[PBE] CdZnS2 (P-4m2), -1.5% biaxial strain in the (001) plane: static dielectric constant = 9.9
[PBEsol] γ-triphosphorus pentanitride (Imm2), -2.4% strain applied along the [001] axis: static dielectric constant = 10.5; vs measured: P3N5 (amorphous): static permittivity = 4.4 (film, 298 K, plasma-deposited, independent of frequency)
[PBEsol] trigonal Zn2SeS (P3m1), +2% strain applied along the [11-20] axis: static dielectric constant = 9.6
[PBEsol] rhombohedral GaAlP2 (R3m), -1.2% (0001) biaxial strain: static dielectric constant = 11.4